First-principles data

formula	system	theory	remark	result
amorphous In-Ga-Zn oxide (In:Ga:Zn = 2:3:1)	H atom (neighbours Zn at 1.73 Å (which has 4 O), In at 1.84 Å (5 O); nearest O at 2.42 and 2.50 Å) at an O vacancy with one H 2.3 Å away (charge 0; as H on metal; the missing O was bonded to 2 In and 1 Ga; the metals nearest to the vacant site are Ga at 1.6 Å, In at 1.9 Å, In at 3.3 Å, In at 3.4 Å and Ga at 3.6 Å)	r2SCAN	not checked against measurements; a learned potential made the glass; this form is never the stable one in HSE06	¹H Fermi contact hyperfine coupling 42.7 MHz; ¹H hyperfine coupling tensor principal component (smallest in magnitude) 39.9 MHz; ¹H hyperfine coupling tensor principal component (intermediate in magnitude) 40.8 MHz; largest-magnitude eigenvalue of the ¹H hyperfine matrix 47.5 MHz
wurtzite ZnO doped with 8.33% Ca on the cation sites	(0001) film at +2% biaxial strain, one quasi-random Zn44Ca4O48 cell, lowest unconstrained path found for polarization reversal in 48 formula units	r2SCAN+rVV10	not checked against measurements	barrier height for polarization switching 47.4 meV per formula unit
reaction Ru(Me-amd)2(CO)2* → Ru(CH3NC(CH3)NCH2)(Me-amd)(CO)2* + H* on Ru(0001) precovered with 12.6 Si per nm²	1.59 nm² cell, Me-amd: N,N'-dimethylacetamidinate	RPBE//rev-vdW-DF2	the surface itself rearranges; an adsorbed state may be short-lived; the layer has a lower arrangement that the search missed; the search may have missed a lower arrangement of the layer; the reactant is unbound in this method, so this means little	reaction barrier measured from the adsorbed reactant 0.38 eV
α-cristobalite SiO$_{2}$(101) with 4.9 single Si-OH groups per nm²	reaction O-Ga(NMe2)2* + H → O-Ga(NMe2)* + HNMe2 (ligand's removal by a hydrogen atom; following O-H* + Ga(NMe2)3 → O-Ga(NMe2)2* + HNMe2; the grafted Ga is bonded to one O and one OH of the surface), 1.63 nm² cell	HSE06-D3(BJ)//r2SCAN+rVV10	not checked against measurements	adsorption energy before reaction (negative if bound) -0.05 eV; reaction energy ΔE, separated reactants → separated products -0.77 eV; E(adsorbed products) − E(separated reactants), before desorption -1.70 eV; energy cost of desorbing the gaseous product from the surface 0.93 eV
Al$_{2}$O$_{3}$/4H-SiC(0001)	O atom (bonded to 3 Al at 1.79 to 1.80 Å; 2.0 Å from the defect's centre; 3.0 Å into the amorphous Al2O3 from the interface at the Si face (0001) of 4H-SiC) at interstitial H (charge -1; 2.9 Å into the amorphous Al2O3 from the interface at the Si face (0001) of 4H-SiC) in a stack	HSE06 ΔSCF	atoms' shifts narrowly missed their lab check; one small model of the interface; includes a wider rearrangement of the stack	ΔBE(O 1s) vs. the interior mean of defect-free amorphous Al$_{2}$O$_{3}$ -2.36 eV
amorphous indium-gallium oxide (1:5 In:Ga)	Ga atom (bonded to 4 O; 2.81 Å from the defect) at interstitial H (charge -1; as H on metal; nearest metals In at 1.8 Å, In at 2.0 Å, Ga at 2.8 Å, Ga at 2.8 Å and In at 3.2 Å)	r2SCAN	not checked against measurements; a learned potential made the glass; usually not the lowest form at this charge; includes a lasting rearrangement of the glass; without the cell's charged background, about 0.2 eV higher per unit of positive charge; with the core hole its sign may differ	initial-state chemical shift of the Ga 1s binding energy from its mean in the defect-free film 0.03 eV; Ga 1s binding energy shift in the initial-state approximation, relative to the same atom without the defect -0.02 eV
Ge(100) 2×1 with both atoms of every dimer bearing one Cl	etch step (*Ge)2(*GeCl)GeCl + Cl2(g) → (*Ge)(*GeCl)GeCl2 + *GeCl (Cl2 breaking the Ge-Ge back bond), 1.28 nm² cell	r2SCAN+rVV10	its electronic state is in doubt	zero-point correction to the activation barrier from the adsorbed state -0.02 eV; difference in zero-point vibrational energy between the transition state and the separated reactants -0.01 eV
aqueous conversion of [Ce(C3H6NO2)(H2O)7]²⁺ (capped square antiprismatic, doublet, ligand bound by 1 amine N and 1 carboxyl O) to [Ce(C3H6NO2)(H2O)7]²⁺ (dodecahedral, doublet, ligand bound by 1 carboxyl O)	ligand, in any protonation state: L-alaninate	r2SCAN-D4/SMD//B3LYP-D4 with no outer waters	not checked against measurements; Ce's f orbital was held fixed, which can move it by several kJ/mol	standard ΔG at 25 °C 5.3 kJ mol⁻¹
hydroxylated anatase TiO$_{2}$(001) slab with 4.7 terminally bound OH per nm² of surface	surface Ti atom (bonded to 5 O, and to N of the adsorbate; 1.5 Å below the adsorbate-free surface's top heavy atom) beside intact adsorbed imidazole, coverage 0.78 per nm²	HSE06 ΔSCF on r2SCAN+rVV10 geometries	the real surface's full reconstruction is left out; its calibration, in a metal, may not carry over; less sure for a transition metal in a compound	Ti 2p3/2 binding energy (referenced to the vacuum level of the adsorbate-free surface, calibrated to one measured line) 463.77 eV
amorphous HfSiO4	reaction Hf-O + H2S → Hf-SH + H-O of one molecule with one Hf-O bond, at one 2.02 Å bond picked as typical, with the attacked Hf bonded to 6 O, and the leaving O to 3 Hf at angles of 113° and 147° to the bond	rev-vdW-DF2 on r2SCAN+rVV10 geometries	barely checked against measurements; a learned potential made the glass; other bonds change too; probably about 0.2 eV too low, to judge by coupled cluster on molecules; the search is unsure in glasses with a metal; the attacked bond doesn't fully break; includes a lasting rearrangement of the glass	E(TS) − E(free molecule) − E(empty glass) 1.52 eV
atomic H adsorbed on Al-terminated γ-TiAl(110) precovered with 17.5 Al per nm²	1.37 nm² cell	rev-vdW-DF2	-	shortest adsorbate-to-substrate H–Al bond distance 1.82 angstrom
clean (111)A surface of GaAs with 2×2 reconstruction	reaction Al(CH3)3(g) → Al(CH3)2* + CH3* (dissociative adsorption; Al(CH3)2 goes to the As atom and CH3 to the Ga atom) at two bonded surface atoms (bare Ga and bare As), 1.66 nm² cell	RPBE//r2SCAN+rVV10	not checked against measurements	adsorption energy before reaction (negative if bound) 0.25 eV; reaction energy relative to the separated reactants -0.13 eV
Ti_Zn-doped Zn$_{2}$SnO$_{4}$ (P$_{4122}$) at 12.5% site fraction, 3.1×10²¹ Ti/cm³	periodic array of neutral dopants, site beside 6 O, at the undoped r2SCAN lattice, no spin-orbit coupling	TASK on r2SCAN geometries	not checked against measurements; dopant states pin the Fermi level, so the carrier count is an estimate; the valence band edge is ill-defined	mean energy of the lowest majority-spin Ti d level in the conduction band above the valence band edge 3.58 eV; bottom of the lowest majority-spin Ti d level in the conduction band, above the valence band edge 3.27 eV; E$_{top}$(lowest majority-spin Ti d, CB) − E$_{VBM}$ 3.76 eV; occupation of the lowest majority-spin Ti d state in the CB 100 %; PDOS weight on Ti of the lowest majority-spin Ti-d conduction-band level 83 %
alpha-quartz germanium oxide	fluorine–vacancy complex (F$_{\mathrm{O}}$–Va$_{\mathrm{O}}$), charge 0, spin 1/2, about C1 symmetry, nucleus: O with 2 Ge at 1.76 to 1.77 Å, 4.38 Å from the atom with the most spin	PBEsol on HSE06 geometries	this charge is never the stable one	a$_{iso}$(¹⁷O) -66.0 MHz; axial component of the ¹⁷O hyperfine tensor, (A∥ − A$_{iso}$)/2 -4.09 MHz; oxygen-17 quadrupole coupling constant (QCC) -6.76 MHz; net spin within the atom's Voronoi cell 0.045 electrons
N replacing O near the interface of SiO$_{2}$ on the polar Al$_{0.25}$Ga$_{0.75}$N surfaces	1.2 Å into the amorphous SiO2 from interface 2, the N face, (000-1), of Al0.25Ga0.75N against SiO2, at a site bonded to 2 Si	HSE06	one site in one model	integrated spin density in charge state -1 0.00 Bohr magnetons; closest-neighbor bond length of the N atom, to Si, charge state -1 1.718 angstrom; intrinsic atomic orbital charge, N atom, q = -1 -1.13 e
Al on W's site beside a vacancy of S in free-standing monolayer 2H-WS2	-	rev-vdW-DF2	not checked against measurements	binding energy of the complex for neutral pair from neutral constituents (> 0 is attractive) 1.19 eV